First-principles data

rhombohedral YMgPd4Zn2 (R-3m) / r2SCAN / CIELAB lightness: 81 / CIELAB red-green coordinate a*: 2 / CIELAB b* (+ yellow, − blue): 15 / chroma C*: 15
Mg4Pd5Ag (P4/mmm) / r2SCAN / interband ε2 at 0.5 eV: 46 / interband ε2 at 0.75 eV: 27 / interband ε2 at 1 eV: 16 / interband ε2 at 1.25 eV: 12 / interband ε2 at 1.5 eV: 11 / interband ε2 at 2 eV: 11